formula & symmetry & method & computed electronic band gap [eV] \\
\hline
GaAl$_2$In$_3$N$_6$ & P31m & HSEsol & 1.86 \\